DFT results

Q: What does HSE06 on r²SCAN+rVV10 geometries give for polar orthorhombic Pca2₁ Hf0.5Zr0.5O2 with Al on an Hf site paired with a vacant O site at the 180° domain wall on (010) (with the tetragonal pattern kept and the polar layers in register, cations ordered in planes that alternate along c, charge +1, defect at (0, 0, 0) and (-0.25, -0.25, 0.25) of the non-polar parent's cell, 3-fold O site, one defect per 53 Å² of wall) (remark: not checked against measurements; uncorrected for its images' field, which can attract the wall)?
A: The magnitude of the defect energy difference between the two domains is 0.093 eV.